First-principles data

| Compound | Space group | Case | Functional | Remark | Photon energy at which the absorption coefficient reaches 1 μm⁻¹ with spin-orbit coupling [eV] |
|---|---|---|---|---|---|
| Sn3WO6 | C2/c | gap: HSE06, wavelength: 405, thickness: 500 | r2SCAN with spin-orbit coupling, by independent particles and with the shift to HSE06's gap, where absorption reaches 1 per μm | - | 2.72 |
| Cs2Mg2Te3 | C2/m | gap: HSE06, wavelength: 589, thickness: 500 | r2SCAN with spin-orbit coupling, by independent particles and with the shift to HSE06's gap, where absorption reaches 1 per μm | by direct transitions alone, 0.47 eV above the indirect gap | 2.93 |
| Pb4La2O7 | #2 | gap: HSE06, wavelength: 589, thickness: 500 | r2SCAN with spin-orbit coupling, by independent particles and with the shift to HSE06's gap, where absorption reaches 1 per μm | - | 3.25 |
| 2H-MoTe2 | - | gap: HSE06, wavelength: 589, thickness: 500 | r2SCAN with spin-orbit coupling, by independent particles and with the shift to HSE06's gap, where absorption reaches 1 per μm | by direct transitions alone, 0.26 eV above the indirect gap | 1.37 |